First-principles data

monoclinic HfO₂ [P2₁/c, no. 14], pair made of a sulfur substitutional on oxygen and a titanium substitutional on hafnium, charge 0, on the O site with 4 Hf at 2.14 to 2.25 Å, atom: S with 1 Ti at 2.29 Å, 3 Hf at 2.48 to 2.49 Å and 6 O at 2.72 to 2.93 Å, part of the defect | PBEsol ΔSCF on r2SCAN geometries (remark: such values missed their lab check, which had only other elements) | core-level S 2p binding-energy shift (relative to S on O's site at charge 0): 0.31 eV
2H-MoS₂, pair made of a fluorine substitutional on sulfur and a niobium substitutional on molybdenum, 2H polytype, at the measured lattice, charge 0, atom: S with 2 Mo at 2.41 to 2.42 Å and 1 Nb at 2.43 Å, 2.4 Å from the defect | PBEsol ΔSCF on r2SCAN geometries (remark: such values missed their lab check, which had only other elements) | core-level S 2p binding-energy shift (relative to the perfect crystal): -0.23 eV
Ge-I, pair made of a substitutional sulfur atom and a substitutional tin atom, at the measured lattice, charge +2, atom: S with 3 Ge at 2.49 to 2.50 Å and 1 Sn at 2.65 Å, part of the defect | r2SCAN ΔSCF (remark: such values missed their lab check, which had only other elements; one k-point can split like atoms by about 0.3 eV; less sure, as charge may have moved towards the hole) | core-level S 2p binding-energy shift (relative to S on Ge's site at charge 0): 1.12 eV | final-state (screening) part of the S 2p shift (relative to S on Ge's site at charge 0): -0.12 eV
β-Ga₂O₃ [C2/m, no. 12], pair made of a lithium substitutional on gallium and a sulfur substitutional on oxygen, charge 0, on the Ga site with 4 O at 1.84 to 1.87 Å and the O site with 3 Ga at 1.84 to 1.94 Å, atom: S with 1 O at 1.73 Å, 2 Ga at 2.29 to 2.52 Å and 1 Li at 2.52 Å, part of the defect | HSE06 ΔSCF on r2SCAN geometries (remark: such values missed their lab check, which had only other elements) | core-level S 2p binding-energy shift (relative to S on O's site at charge 0): 1.37 eV